1. orthorhombic Pd-Au-Cu-Zn compound PdAuCuZn (space group Pmmm): SevenNet-l3i5 (machine-learned potential) bulk modulus B0 136 GPa
2. hexagonal W-Pd compound WPd3 (space group P6_3/mmc): HSEsol bulk modulus B0 267 GPa
3. monoclinic Ta-Sn-Pb compound Ta9Sn2Pb (space group C2/m): r2SCAN bulk modulus B0 186 GPa
4. Lu5C (space group R-3m): PET-OMAD-S (machine-learned potential) bulk modulus B0 53 GPa
5. tetragonal Mg-Au-Sn compound Mg4AuSn (space group I422): HSE06 bulk modulus B0 53 GPa
6. rhombohedral lanthanum molybdenum oxide (La6MoO12) (space group R-3): PBEsol bulk modulus B0 132 GPa
7. monoclinic thallium tin sulfide (Tl2Sn2S3) (space group C2/m): PET-MAD-S 1.6 (machine-learned potential) bulk modulus B0 25 GPa
8. tetragonal Al-Cu-Ir compound Al8Cu3Ir (space group P422): LDA bulk modulus B0 126 GPa
9. orthorhombic cesium gold mercury telluride (CsAuHgTe2) (space group Cmme): MACE-MPA-0 (machine-learned potential) bulk modulus B0 15 GPa
10. tetragonal ordered Hf0.5Zr0.5SnAs (space group P4mm): PBEsol bulk modulus B0 106 GPa
11. Mg2BiSbO6 (space group R-3): SevenNet-0 (machine-learned potential) bulk modulus B0 118 GPa
12. Ca4Cl5F3 (space group Pm): PBEsol bulk modulus B0 32 GPa